Calculated properties

compound & symmetry & method & lowest zone-center optical phonon frequency (negative if imaginary) [cm^-1] \\
\hline
trigonal GaB$_3$As$_3$Bi & P3m1 & HSE06 & 59.99 \\